Compound & Symmetry & System & Theory & Remark & Result \\
\hline
AgAlSe$_{2}$ & P4$_{2}$/m & - & DFT (PBEsol) & without LO-TO splitting & top optical phonon 426 cm⁻¹ \\
TlCdRhCl$_{6}$ & P312 & - & DFT (PBEsol) & - & energy of formation -0.9 eV per atom \\
HfZrCTe & P63mc & - & LDA+SOC & - & calculated band gap 0.0 eV \\
CaFeMnGe$_{2}$ & I$\bar{4}$m2 & - & DFT (r2SCAN) & - & lowest optical phonon at the zone centre (negative if imaginary) 98.11 cm⁻¹ \\
ZrSc$_{2}$Pt$_{3}$Pd$_{3}$In$_{3}$ & Imm2 & (100)-plane biaxial strain: +2% & MS0 & - & density of states within about 0.4 eV of the Fermi level 0.474 states/eV per atom; energy relative to the unstrained cell 9.232 meV/atom; mean in-plane stress, positive in tension 4.242 GPa \\
BeCd$_{5}$Te$_{6}$ & R3 & - & DFT (PBEsol) & - & bulk modulus 42 GPa \\
ZrSi$_{2}$C$_{3}$ & Pmm2 & - & DFT (PBEsol) & - & volume 12 Å³ per atom \\
BeMgZn$_{2}$S$_{4}$ & P$\bar{4}$2m & - & hybrid DFT (HSE06) & - & calculated smallest direct gap 4.126 eV \\
MoCrN & P4/nmm & - & MACE-MPA-0 (machine-learned potential) & without LO-TO splitting & top optical phonon 518 cm⁻¹ \\
Hf2Zr3TaCu2 & I4mm & - & DFT (r2SCAN) & - & density of states within about 0.4 eV of the Fermi level 0.868 states/eV per atom; highest zone-centre vibration of the computed cell 199.0 cm⁻¹; energy of mixing from HfZr2Cu and HfTa2Cu in the P4/mmm structure 21.75 meV/atom \\
B$_{2}$NP & P3m1 & (10$\bar{1}$0)-plane biaxial strain: +3% & rSCAN & - & calculated smallest direct gap 0.602 eV \\
TiP$_{2}$O$_{6}$F$_{2}$ & P$\bar{3}$m1 & - & SevenNet-l3i5+D3(BJ) (machine-learned potential) & without LO-TO splitting & top optical phonon 1124 cm⁻¹ \\